DFT results

With r2SCAN, we obtain for La2MgSb4 (space group No. 49) a volume of 31 Å³ per atom.

With r2SCAN+U, we obtain for Cs2MnF5 (space group No. 123) a net magnetic moment of 0.0 μB per atom.

With r2SCAN, we obtain for Hg3Ni2Se2F6 (space group P-3m1) a density of 6.92 g/cm³, an energy above competing phases of -16 meV/atom and a cohesive energy of 3.16 eV/atom.

Calculations on KSeH (space group P21/m) with r2SCAN yield a volume of 26 Å³ per atom.